Crystal, Space group, Case, Method, Energy relative to the R3m order with 25% unlike pairs [meV/atom]
TiSiC2, "R3m, no. 160", "R3m configuration, 50% heteroatomic pairs", r²SCAN, 45.39
Hg2SSe, R3m, R3m order with 38% unlike pairs, PET-OMat-S (machine-learned potential), -0.098
ordered CdS0.5Te0.5, "R3m, no. 160", "R3m configuration, 38% heteroatomic pairs", r²SCAN, 0.648
InGaP2, R3m, R3m order with 38% unlike pairs, PET-MAD-S 1.6+D3(BJ) (machine-learned potential), 1.044
B5P2AsSb2, R3m, R3m order with 0% unlike pairs, PET-OMAD-S (machine-learned potential), 2.935
Zn2SeTe, R3m, R3m order with 50% unlike pairs, r²SCAN, 1.925